{"compound": "MgCdHg₃O₅", "space_group": "Cm, No. 8", "method": "r2SCAN", "atomic volume [A^3/atom]": 13.4}
{"compound": "Co₅Pd₂Ni", "space_group": "R3m, No. 160", "system": "aluminum substituting for cobalt (site 2 of 5), 20% Al doping", "method": "PBEsol+DMFT", "maximum dynamically screened moment of a d shell in the paramagnetic state [μ_B]": 1.276, "largest instantaneous d-electron local moment [μ_B]": 1.784}
{"compound": "Pt₃Pd₁₃", "space_group": "Amm2, No. 38", "system": "gold substituting for palladium (site 2 of 7), on 1 of 26 sublattice sites", "method": "r2SCAN+SOC", "average DOS within approximately ±0.4 eV of the Fermi level [states/eV per atom]": 1.512}
{"compound": "Hf3Ru2Ir", "space_group": "P4/mmm", "system": "neutral Ru-on-Ir antisite, 24-atom cell", "method": "PBEsol", "average DOS within approximately ±0.4 eV of the Fermi level [states/eV per atom]": 0.521}